## hydroxylated α-cristobalite SiO$_2$(101) with 4.9 single silanols per nm², reaction O-H* + SiCl4 → O-SiCl3* + HCl (first ligand exchange), 1.63 nm² slab cell
transition-state theory on ωB97M-V//r2SCAN+rVV10 results
remark: r2SCAN+rVV10 missed its lab check on barriers
log10 of the rate constant of crossing the barrier in s⁻¹ (from the adsorbed state, 300 °C): 3.5
log10 of the rate constant of crossing the barrier in s⁻¹ (from the adsorbed state, 400 °C): 4.6

## biaxially strained (−3.0%) GaN(0001) with H termination outside the reaction site, reaction CH3* + H* → CH4(g) (recombinative desorption) at two neighbouring top atoms (Ga-CH3 and Ga-H), 3/4 ML H, 0.99 nm² supercell
transition-state theory on HSE06-D3(BJ)//r2SCAN+rVV10 results
remark: r2SCAN+rVV10 missed its lab check on barriers
log10 of the rate constant of crossing the barrier in s⁻¹ (700 °C): -0.3
log10 of the rate constant of crossing the barrier in s⁻¹ (900 °C): 1.9
log10 of the rate constant of crossing the barrier in s⁻¹ (1100 °C): 3.6

## otherwise H-covered Ge/Si(001)-(2×1) with 1 ML Ge, reaction Cl* + H* → HCl(g) (recombinative desorption; both atoms leave one Ge atom) with both atoms from the first of two neighbouring top atoms that aren't dimerised (GeH-Cl and GeH-H), 2.36 nm² slab cell
transition-state theory on ωB97M-V//r2SCAN+rVV10 with a CCSD(T) cluster correction results
remark: r2SCAN+rVV10 missed its lab check on barriers
log10 of the rate constant of crossing the barrier in s⁻¹ (400 °C): -1.7
log10 of the rate constant of crossing the barrier in s⁻¹ (600 °C): 1.9
log10 of the rate constant of crossing the barrier in s⁻¹ (800 °C): 4.2
log10 of the rate constant of crossing the barrier in s⁻¹ (1000 °C): 5.7

## Si(111):H, reaction SiCl4(g) + H* → SiCl3* + HCl(g) (exchange with a surface group; the two bonds swap partners) at a surface Si atom, periodic cell with a 1.15 nm² cross section
transition-state theory on HSE06-D3(BJ)//r2SCAN+rVV10 results
remark: not checked against measurements
log10 of the rate constant of crossing the barrier in s⁻¹ (from the adsorbed state, 800 °C): 1.0
log10 of the rate constant of crossing the barrier in s⁻¹ (from the adsorbed state, 1000 °C): 2.9